Calculated properties

At the HISS level, the Fe$_{\mathrm{Rh}}$ defect (site 4 of 5) in Ru$_{7}$Rh$_{5}$ [P3m1, trigonal] (Fe doping level: 6.67%) (remark: doubtful: the cells may be in different spin or electronic states, so their differences needn't come from the stated change) shows a DOS near E$_{F}$ (about ±0.4 eV) of 0.630 states/eV per atom, a spin polarization ratio near the Fermi energy of 2.30 % and a net μ$_{spin}$ per cell of 2.663 Bohr magnetons.

According to r2SCAN meta-GGA, TaNi6In [P4/mmm] has a DOS near E$_{F}$ (about ±0.4 eV) of 0.439 states/eV per atom.

According to r2SCAN meta-GGA, PtPdNi$_{2}$SiGe$_{3}$ [Pm, monoclinic] has a DOS near E$_{F}$ (about ±0.4 eV) of 0.303 states/eV per atom and a PtPdNi$_{2}$Ge$_{4}$–PtPdNi$_{2}$Si$_{4}$ mixing energy (Pm endmembers as reference) of 6.672 meV/atom.

At the AM05 level, the Ti$_{\mathrm{Y}}$ defect in Y$_{2}$Pt$_{9}$Sb [P4/mmm, tetragonal] (1 out of 4) shows a DOS near E$_{F}$ (about ±0.4 eV) of 0.474 states/eV per atom.

At the HSE06 hybrid DFT level, the Cu$_{\mathrm{Co}}$ defect in TiVMoCo [P4mm, tetragonal] (1 out of 8) shows a DOS near E$_{F}$ (about ±0.4 eV) of 0.502 states/eV per atom.

According to DFT (PBEsol), Sr$_{2}$Zn$_{4}$GaSn$_{3}$ [P$\bar{4}$m2, tetragonal] has a DOS near E$_{F}$ (about ±0.4 eV) of 0.256 states/eV per atom.

According to DFT-LDA, Ta9Pd25Si2 [C2] (far pair) has a DOS near E$_{F}$ (about ±0.4 eV) of 0.521 states/eV per atom.

According to r2SCAN+SOC, Ag$_{2}$CuGa$_{2}$ [I4mm, tetragonal] has a DOS near E$_{F}$ (about ±0.4 eV) of 0.303 states/eV per atom.

According to DFT-LDA, ordered TiPtCuIn$_{0.5}$Al$_{0.5}$ [P$\bar{4}$m2, tetragonal] has a DOS near E$_{F}$ (about ±0.4 eV) of 0.455 states/eV per atom.

At the HSE06 hybrid DFT level, La$_{2}$ScPd$_{4}$Sb$_{3}$ [P$\bar{4}$m2, tetragonal] shows a DOS near E$_{F}$ (about ±0.4 eV) of 0.378 states/eV per atom, an arithmetic mean of the Voigt and Reuss shear moduli of 22.42 GPa, a Young's modulus (Voigt–Reuss–Hill average) of 62.26 GPa, a C$_{11}$ of 136.2 GPa, a C$_{12}$ of 61.44 GPa and a C$_{13}$ of 77.80 GPa.

At the r2SCAN meta-GGA level, Pd substituting for Ni in Co6PtNi2Al3 [P-1] (1 in 4) shows a DOS near E$_{F}$ (about ±0.4 eV) of 0.649 states/eV per atom, a spin polarization ratio near the Fermi energy of -49.68 %, a net μ$_{spin}$ per cell of 22.29 Bohr magnetons and a largest atomic spin magnetic moment of 1.887 Bohr magnetons.

According to DFT (PBEsol), WInO$_{4}$ [P2$_{1}$/c, monoclinic] has a DOS near E$_{F}$ (about ±0.4 eV) of 0.398 states/eV per atom, an arithmetic mean of the Voigt and Reuss shear moduli of 77.81 GPa, a Young's modulus (Voigt–Reuss–Hill average) of 204.3 GPa, a Poisson's ratio (Voigt–Reuss–Hill average) of 0.313, a polycrystalline longitudinal sound velocity of 5.868 km/s and a polycrystalline shear wave velocity of 3.061 km/s.